Simulation summary

formula & case & theory & remark & solution energy (taking up β-Ga2O3 and giving off corundum) [eV per Ga] & doping-induced change in vacuum-level offset (absolute value) [eV] \\
\hline
unsupported 7-cation-layer slab model of the (0001) surface of α-Al2O3 (corundum, R-3c) & hkl referred to a 4.8×4.8×13.0 Å cell, p(2×2) surface cell, clean surfaces, 1 Ga substituting Al per 78 Å², dopants at the film centre & r²SCAN on r²SCAN+rVV10 geometries & not checked against measurements & 0.184 & 0.09 \\